Simulation summary

cubic ordered BaTe0.25S0.75 (Pm-3m); LDA (remark: doubtful: it includes the strain energy of another functional's geometry); BaTe–BaS mixing energy (Fm-3m endmembers as reference) 74.49 meV atom⁻¹
tetragonal ordered BaTe0.5S0.5 (P4/mmm); LDA (remark: doubtful: it includes the strain energy of another functional's geometry); BaTe–BaS mixing energy (Fm-3m endmembers as reference) 89.62 meV atom⁻¹